Computed values

We ran HISS on a C dangling bond (backed by three Si, a C adatom over a second-layer C) with added OH near the interface of SiO2 on the polar faces of 4H-SiC (0.4 Å into the amorphous SiO<sub>2</sub> from interface 1, the Si face (0001) of 4H-SiC against SiO<sub>2</sub>) (remark: one site in one model; the site was built around H, so may be tight; a lower structure may be missing; its depth differs with its charge; not checked against measurements) and found that its passivation reaction energy (negative if exothermic) exchanging atoms with O2 molecules and H2 molecules (Fermi level at mid-gap of 4H-SiC) is -2.91 eV and its ΔE<sub>pass</sub> for H<sub>2</sub>O → 1/2 H<sub>2</sub> passivation (exothermic < 0), E<sub>F</sub> at midgap of 4H-SiC is -0.15 eV.